DFT results

harmonic transition-state theory on RPBE//rev-vdW-DF2 gives Mo(PF2)2(PF3)* dissociation into Mo(PF2)(PF3)* and PF2* on Mo(110) (remark: further bonds break past the saddle) a log10 of the backward rate constant in s⁻¹ (300 °C, per site at unit coverages) of 5.4.

harmonic transition-state theory on RPBE//rev-vdW-DF2 gives the reaction Si2H6* → SiH3SiH2* + H* on Si-terminated tetragonal MoSi2(112) precovered with 19.4 Mo per nm² (1.24 nm² cell) (remark: an adsorbed state may be short-lived; a pose with a barely broken bond is lower; the surface itself rearranges; the layer rearranges into a lower form than its reference; only an estimate, as no saddle converged) a log10 of the backward rate constant in s⁻¹ (300 °C, per site at unit coverages) of 9.5.

harmonic transition-state theory on rev-vdW-DF2 gives the reaction Ru(EtCp)(dmpd)* + O* → Ru(CH3C(CH)CHC(CH2)CH3)(EtCp)* + OH* on Ru(10-15) (dmpd: 2,4-dimethylpentadienyl) (remark: this method missed its lab check on barriers) a log10 of the backward rate constant in s⁻¹ (300 °C, per site at unit coverages) of 2.2.

harmonic transition-state theory on RPBE//rev-vdW-DF2 predicts that the elementary step Ti(CH3)Cl3* + SiI3* → Ti(CH3)Cl2* + SiClI3* on Si-terminated C54-TiSi2(111) (remark: a pose that displaces a surface atom is lower; close to its periodic image, so may depend on the cell's size; further bonds break past the saddle) has a log10 of the backward rate constant in s⁻¹ (300 °C, per site at unit coverages) of 12.3.